{"formula": "zinc-blende InP", "sg": "F-43m", "case": "+1.5% uniaxial strain along [110], other dimensions held", "xc": "GFN1-xTB (tight binding)", "E(ε) − E(0) [meV per atom]": 1.971, "axial stress under uniaxial loading (tensile positive) [GPa]": 1.566}
{"formula": "WTeSe", "case": "two-dimensional (2D) nanosheet, biaxially strained in plane by +1.5%", "xc": "Stillinger-Weber (force field)", "E(ε) − E(0) [meV per atom]": 5.890, "mean in-plane stress (σxx + σyy)/2 (negative in compression) [N/m]": 1.805}
{"formula": "Ga6N5P", "sg": "P3m1", "case": "+3% biaxial strain in the (0001) plane, other dimensions held", "xc": "GFN1-xTB (tight binding)", "E(ε) − E(0) [meV per atom]": 15.32, "avg. in-plane stress (+ = tension) [GPa]": 5.225}
{"formula": "GeTa2C2Sn", "sg": "P3m1", "case": "+0.5% biaxial strain in the (0001) plane", "xc": "MACE-MPA-0 (machine-learned potential)", "E(ε) − E(0) [meV per atom]": 0.449, "avg. in-plane stress (+ = tension) [GPa]": 0.862}